DFT results

Q: What does r2SCAN give for tetragonal Fe$_{2}$Pt$_{2}$PdNi$_{3}$ in P4mm?
A: The a is 3.777 angstrom and the cell parameter along the c axis is 7.198 angstrom.

Q: What does r2SCAN give for hafnium on the scandium site (Hf$_{Sc}$) in monoclinic ScZr$_{4}$In in C2/m (substituted fraction x = 1/6)?
A: The a is 4.440 angstrom, the unit-cell parameter b is 14.27 angstrom, the cell parameter along the c axis is 4.340 angstrom, the avg. dopant–NN distance (12 neighbors) is 3.192 angstrom and the atomic volume change ΔΩ/Ω$_{0}$ is -0.483 %.

Q: What does r2SCAN give for Rh substituting for Ir (site 2 of 3) in V3Ir5 in Amm2 (1 in 20)?
A: The a is 4.329 angstrom, the unit-cell parameter b is 5.430 angstrom, the cell parameter along the c axis is 9.328 angstrom, the avg. dopant–NN distance (12 neighbors) is 2.692 angstrom and the atomic volume change ΔΩ/Ω$_{0}$ is -0.115 %.

Task: estimate the PBEsol result for antimony on the selenium site (Sb$_{Se}$) in orthorhombic La$_{2}$OSe$_{2}$ in Ibam (substituted fraction x = 1/12).
Answer: a 6.531 angstrom, unit-cell parameter b 12.16 angstrom, cell parameter along the c axis 6.010 angstrom, avg. dopant–NN distance (7 neighbors) 3.244 angstrom and atomic volume change ΔΩ/Ω$_{0}$ 1.493 %

Task: estimate the r2SCAN result for trigonal ordered Sn$_{0.125}$Ge$_{0.125}$Si$_{0.75}$ in P3m1.
Answer: a 3.945 angstrom and cell parameter along the c axis 13.10 angstrom

Task: estimate the PBEsol result for triclinic AgIn$_{2}$Po$_{3}$At in P1.
Answer: a 4.569 angstrom, unit-cell parameter b 7.781 angstrom and cell parameter along the c axis 7.979 angstrom

Task: estimate the HSE06 result for Ru substituting for Si in beta-Y2Si2O7 in C2/m (25% Ru).
Answer: a 6.794 angstrom, unit-cell parameter b 9.068 angstrom, cell parameter along the c axis 4.878 angstrom, avg. dopant–NN distance (4 neighbors) 1.880 angstrom and atomic volume change ΔΩ/Ω$_{0}$ 2.905 %

Task: estimate the r2SCAN result for Ta substituting for W in WH in P-3m1 (1 in 18).
Answer: a 2.928 angstrom, cell parameter along the c axis 4.763 angstrom, avg. dopant–NN distance (6 neighbors) 2.093 angstrom and atomic volume change ΔΩ/Ω$_{0}$ 0.685 %

Q: What does r2SCAN give for an atomically thin sheet of Hf$_{2}$TiSe$_{4}$Te$_{2}$?
A: The a is 3.779 angstrom, the unit-cell parameter b is 19.67 angstrom and the z$_{max}$ − z$_{min}$ of the atomic positions is 3.390 angstrom.

Q: What does r2SCAN give for monoclinic Sc$_{2}$Ni$_{6}$Ge in C2/m?
A: The a is 8.564 angstrom, the unit-cell parameter b is 5.081 angstrom, the cell parameter along the c axis is 5.593 angstrom, the crystal density is 7.199 g/cm3, the ⟨d$_{NN}$⟩ is 2.402 angstrom and the cell angle beta (conventional cell) is 102.6 °.

Q: What does r2SCAN give for La2RhCo3As4 in C222?
A: The a is 6.010 angstrom, the unit-cell parameter b is 6.015 angstrom and the cell parameter along the c axis is 9.488 angstrom.

Task: estimate the r2SCAN result for cadmium on the gallium site (Cd$_{Ga}$) in cubic Ir$_{2}$ZnGa in Fm-3m (substituted fraction x = 1/8).
Answer: a 6.044 angstrom, avg. dopant–NN distance (8 neighbors) 2.701 angstrom and atomic volume change ΔΩ/Ω$_{0}$ 1.377 %

Task: estimate the r2SCAN result for tungsten on the silver site (W$_{Ag}$) in orthorhombic silver sesquioxide in Fdd2 (substituted fraction x = 1/12).
Answer: a 10.63 angstrom, unit-cell parameter b 13.11 angstrom, cell parameter along the c axis 3.645 angstrom, avg. dopant–NN distance (4 neighbors) 1.919 angstrom and atomic volume change ΔΩ/Ω$_{0}$ 1.595 %

Q: What does r2SCAN give for trigonal GaAlPAs in P3m1?
A: The a is 3.927 angstrom and the cell parameter along the c axis is 6.462 angstrom.

Q: What does PBEsol give for copper on the chromium site (Cu$_{Cr}$) in hexagonal MoCrC$_{2}$ in P6$_{3}$/mmc (substituted fraction x = 1/8) (remark: doubtful)?
A: The a is 2.840 angstrom, the cell parameter along the c axis is 10.71 angstrom, the avg. dopant–NN distance (6 neighbors) is 2.121 angstrom and the atomic volume change ΔΩ/Ω$_{0}$ is 1.070 %.

Q: What does r2SCAN give for carbon on the boron site (C$_{B}$) in CuAl2-type iron hemiboride (substituted fraction x = 1/8)?
A: The a is 5.062 angstrom, the cell parameter along the c axis is 4.268 angstrom, the avg. dopant–NN distance (10 neighbors) is 2.171 angstrom and the atomic volume change ΔΩ/Ω$_{0}$ is -0.371 %.

Q: What does r2SCAN give for lutetium on the yttrium site (Lu$_{Y}$) in monoclinic Y$_{2}$C$_{3}$N$_{6}$ in C2/m (substituted fraction x = 1/8)?
A: The a is 14.27 angstrom, the unit-cell parameter b is 3.765 angstrom, the cell parameter along the c axis is 5.212 angstrom, the avg. dopant–NN distance (7 neighbors) is 2.386 angstrom and the atomic volume change ΔΩ/Ω$_{0}$ is -0.724 %.

Task: estimate the r2SCAN result for cadmium on the indium site (Cd$_{In}$) (10-fold site) in hexagonal BaIr$_{2}$In$_{9}$ in P6/mmm (substituted fraction x = 1/18).
Answer: a 8.922 angstrom, cell parameter along the c axis 4.295 angstrom, avg. dopant–NN distance (10 neighbors) 3.155 angstrom and atomic volume change ΔΩ/Ω$_{0}$ -0.436 %

Q: What does r2SCAN give for monoclinic La$_{2}$Ni$_{3}$Si$_{2}$ in C2/m?
A: The a is 11.11 angstrom, the unit-cell parameter b is 3.753 angstrom, the cell parameter along the c axis is 6.941 angstrom, the crystal density is 6.782 g/cm3, the ⟨d$_{NN}$⟩ is 2.533 angstrom and the cell angle beta (conventional cell) is 120.3 °.

Q: What does HSE06 give for oxygen on the fluorine site (O$_{F}$) (next to 8 F, 1 La, 1 Na and 2 Sr) in trigonal NaSrLaF$_{6}$ in P3 (8.33% O substitution)?
A: The a is 6.259 angstrom, the cell parameter along the c axis is 3.853 angstrom, the avg. dopant–NN distance (12 neighbors) is 2.807 angstrom and the atomic volume change ΔΩ/Ω$_{0}$ is 1.032 %.

Q: What does r2SCAN give for Nb2AlSb3 in P-4m2?
A: The a is 3.833 angstrom and the cell parameter along the c axis is 8.366 angstrom.

Task: estimate the r2SCAN result for tetragonal TiCoNi$_{6}$ in P4/mmm.
Answer: a 5.006 angstrom and cell parameter along the c axis 3.529 angstrom

Q: What does r2SCAN give for carbon on the nitrogen site (C$_{N}$) in tetragonal Ca$_{2}$PtAuN in P4/mmm (substituted fraction x = 1/8)?
A: The a is 5.012 angstrom, the cell parameter along the c axis is 3.852 angstrom, the avg. dopant–NN distance (2 neighbors) is 1.859 angstrom and the atomic volume change ΔΩ/Ω$_{0}$ is 0.720 %.

Q: What does HSE06 give for arsenic on the nitrogen site (As$_{N}$) (6-fold site) in orthorhombic Sr$_{2}$BN$_{2}$F in Pnma (substituted fraction x = 1/16)?
A: The a is 9.920 angstrom, the unit-cell parameter b is 3.964 angstrom, the cell parameter along the c axis is 10.43 angstrom, the average distance from the impurity site to its closest neighbour is 1.878 angstrom and the atomic volume change ΔΩ/Ω$_{0}$ is 3.986 %.